{"formula": "Rh3V2", "sg": "#71", "case": "(010) facet, 7.1 Å thin film", "xc": "HISS", "density of states within about 0.2 eV of the Fermi level [states/eV per atom]": 0.492}
{"formula": "high-pressure clinoenstatite (MgSiO3)", "sg": "#15", "case": "Mg-site In (site 1 of 2), site fraction 1/12", "xc": "r2SCAN+D3(BJ)-ATM", "substitution energy [eV]": 6.06}
{"formula": "VCsSSe2", "sg": "#2", "case": "(010) facet, 6.6 Å thin film", "xc": "DFT-PBEsol", "ionization energy [eV]": 3.95}
{"formula": "Cu7Co", "sg": "#11", "case": "(010) facet, 3.7 Å thin film", "xc": "DFT-r2SCAN", "density of states within about 0.2 eV of the Fermi level [states/eV per atom]": 0.334}
{"formula": "La2MgCa", "sg": "#99", "case": "(110) facet, 10.4 Å thin film", "xc": "DFT (LDA)", "density of states within about 0.2 eV of the Fermi level [states/eV per atom]": 1.243}
{"formula": "Sn2Ir", "case": "slab model of the (311) surface, thickness ≈ 8 Å, Ga substituted for the outermost Sn", "xc": "DFT-HSE06", "density of states within about 0.2 eV of the Fermi level [states/eV per atom]": 0.435}
{"formula": "HfTi4C5", "sg": "I4/mmm", "case": "(110) surface, 4.4 Å film", "xc": "DFT-PBEsol", "remark": "doubtful", "density of states within about 0.2 eV of the Fermi level [states/eV per atom]": 0.188}
{"formula": "TaNbC", "sg": "P3m1", "case": "(11-20) surface, 6.2 Å film", "xc": "optB86b-vdW", "remark": "doubtful: it includes the strain energy of another functional's geometry", "surface energy [J/m2]": 3.67}
{"formula": "Mn4MoTi", "sg": "#216", "xc": "DFT-PBEsol", "density of states within about 0.4 eV of the Fermi level [states/eV per atom]": 1.432}
{"formula": "HgPt", "case": "slab model of the (110) surface, film thickness ~8 Å", "xc": "DFT-HSE06", "calculated band gap [eV]": 0.00}
{"formula": "KTcO3", "sg": "P21/m", "case": "(001) surface, 19.6 Å film", "xc": "HISS", "calculated band gap [eV]": 3.46}
{"formula": "TiSn2TaSe8", "sg": "C2/m", "case": "neutral Sn interstitial, 24-atom cell, from the pure elements", "xc": "r2SCAN+SOC", "remark": "doubtful: it includes the strain energy of another functional's geometry", "formation energy [eV]": 1.19}